Simulation summary

[GGA-PBE] cubic CuAg3I4 (P-43m, #215), under biaxial strain of +2.4% in the (110) plane: atomic volume = 34.9 Å³ per atom